r²SCAN run on NbPt2Zn (P4/mmm) finished: DOS at the Fermi level = 0.32 per eV per atom